First-principles data

formula & case & method & remark & result \\
\hline
the aqueous equilibrium [Co(C3H4N2)(H2O)5]³⁺ ⇌ [Co(C3H3N2)(H2O)5]²⁺ + H⁺ & ligand, in any protonation state: imidazole & ωB97M-V/SMD//B3LYP-D4 with no outer waters and a literature proton hydration energy & this method missed its lab check; the method's mean absolute error on like measurements is 4.1 log units; a ligand is largely a radical, so the oxidation state is only formal; a species may have a lower form & pKa at 25 °C -7.6; standard Gibbs energy of reaction at 25 °C -43.5 kJ/mol \\
O on S's site in free-standing monolayer MoS2 (2H) under 2% biaxial compression & - & r²SCAN+rVV10 & a lower bound, as the guest's own compounds aren't counted; not checked against measurements & formation energy when neutral (Mo-rich, with O from O2 gas) -2.99 eV; formation energy when neutral (S-rich, with O from O2 gas) -1.62 eV \\